First-principles data

elementary step CH$_2$C(O)O* + O* → CHC(O)O* + OH* on Mo(321) | rev-vdW-DF2 | length of the breaking C-H bond in the transition state: 1.54 angstrom | TS H···O distance (bond formation): 1.24 angstrom | modulus of the imaginary harmonic frequency of the transition structure on a rigid slab: 1469 cm-1 | net atomic Bader charges summed over the adsorbate in the transition state: -2.36 e | ZPE correction to the forward barrier: -0.12 eV
elementary step CH$_3$NCCH$_2$* + O* → CH$_3$NCCH* + OH* on Ru(10$\bar{1}$1) | rev-vdW-DF2 | length of the breaking C-H bond in the transition state: 1.50 angstrom | TS H···O distance (bond formation): 1.13 angstrom | modulus of the imaginary harmonic frequency of the transition structure on a rigid slab: 894 cm-1 | net atomic Bader charges summed over the adsorbate in the transition state: -1.28 e | ZPE correction to the forward barrier: -0.16 eV
elementary step C$_2$H$_4$* + O* → CH$_2$CH* + OH* on Ir(211) | rev-vdW-DF2 | length of the breaking C-H bond in the transition state: 1.53 angstrom | TS H···O distance (bond formation): 1.34 angstrom | modulus of the imaginary harmonic frequency of the transition structure on a rigid slab: 1648 cm-1 | net atomic Bader charges summed over the adsorbate in the transition state: -0.71 e | ZPE correction to the forward barrier: -0.15 eV
c-[C(CHCH$_2$)CHCHCHCH]* + O* → c-[C(CHCH)CHCHCHCH]* + OH* on Rh(111) | rev-vdW-DF2 | length of the breaking C-H bond in the transition state: 1.44 angstrom | TS H···O distance (bond formation): 1.31 angstrom | modulus of the imaginary harmonic frequency of the transition structure on a rigid slab: 1676 cm-1 | net atomic Bader charges summed over the adsorbate in the transition state: -0.95 e | ZPE correction to the forward barrier: -0.21 eV
elementary step CH$_3$N(CH$_3$)CH$_2$CHN(CH$_3$)CH$_3$* + O* → CH$_3$N(CH$_3$)CHCHN(CH$_3$)CH$_3$* + OH* on Co(0001) | rev-vdW-DF2 | length of the breaking C-H bond in the transition state: 1.51 angstrom | TS H···O distance (bond formation): 1.27 angstrom | modulus of the imaginary harmonic frequency of the transition structure on a rigid slab: 1527 cm-1 | net atomic Bader charges summed over the adsorbate in the transition state: -1.08 e | ZPE correction to the forward barrier: -0.20 eV
c-[C(CHCH$_3$)CHCHCHCH]* + O* → c-[C(CHCH$_2$)CHCHCHCH]* + OH* on Ni(111) | rev-vdW-DF2 | length of the breaking C-H bond in the transition state: 1.45 angstrom | TS H···O distance (bond formation): 1.28 angstrom | modulus of the imaginary harmonic frequency of the transition structure on a rigid slab: 1530 cm-1 | net atomic Bader charges summed over the adsorbate in the transition state: -1.16 e | ZPE correction to the forward barrier: -0.20 eV
CH$_4$_ad → CH$_3$_ad + H_ad on PtSi (011) (Si-terminated, axes b < a < c) | rev-vdW-DF2 | length of the breaking C-H bond in the transition state: 1.38 angstrom | modulus of the imaginary harmonic frequency of the transition structure on a rigid slab: 1152 cm-1 | net atomic Bader charges summed over the adsorbate in the transition state: -0.20 e | ZPE correction to the forward barrier: -0.12 eV
elementary step CH$_3$N(CH$_3$)CHC(CH$_2$)O* + O* → CH$_3$N(CH$_2$)CHC(CH$_2$)O* + OH* on Cu(111) | rev-vdW-DF2 | length of the breaking C-H bond in the transition state: 1.45 angstrom | TS H···O distance (bond formation): 1.15 angstrom | modulus of the imaginary harmonic frequency of the transition structure on a rigid slab: 968 cm-1 | net atomic Bader charges summed over the adsorbate in the transition state: -1.03 e | ZPE correction to the forward barrier: -0.12 eV
the reaction Ni(EtCp)2* → Ni(cyclo[C(CHCH3)CHCHCHCH])(EtCp)* + H* on Ni-terminated δ-Ni2Si(100) (axes b < a < c) precovered with 22.9 Ni per nm², 1.57 nm² cell | rev-vdW-DF2 | length of the breaking C-H bond in the transition state: 1.51 angstrom | modulus of the imaginary harmonic frequency of the transition structure on a rigid slab: 845 cm-1 | net atomic Bader charges summed over the adsorbate in the transition state: -0.17 e | ZPE correction to the forward barrier: -0.17 eV